When substitutional iridium on the hafnium site in monoclinic HfO2 (P2_1/c, no. 14) (charge -3) is calculated with r2SCAN (remark: such values missed their lab check, which had only other elements; the frozen core may make Hf's shifts 10 to 20% too large), the initial-state Hf 4f binding-energy shift from the perfect crystal (one atom 2.7 Å from the defect's centre) is -0.80 eV, the initial-state Hf 4f binding-energy shift from the perfect crystal (one atom 2.9 Å from the defect's centre) is -0.67 eV, the initial-state Hf 4f binding-energy shift from the perfect crystal (one atom 3.5 Å from the defect's centre) is -0.55 eV, the initial-state Hf 4f binding-energy shift from the perfect crystal (mean over 2 atoms 3.6 Å from the defect's centre) is -0.75 eV and the initial-state Hf 4f binding-energy shift from the perfect crystal (one atom 4.2 Å from the defect's centre) is -0.85 eV.